A surface Ni atom (bonded to 6 Si, and to Ti of the adsorbate; 1.2 Å below the adsorbate-free surface's top heavy atom; one of 2 alike) beside reacted TiCl4 (split into Cl3Ti (on Ni and Si) and Cl (on Si)) on clean NiSi(010) surface (indexed in Pnma with b as the shortest axis) (coverage 0.89 × 10¹⁴ cm⁻²) was studied in PBEsol ΔSCF on r2SCAN+rVV10 geometries (remark: its lab check passed, but had no case like this; the thin slab distorts; the surface is metastable, as it has a lower form; other products may be lower), where its Ni 2p3/2 CLS relative to the substrate component equals -0.48 eV.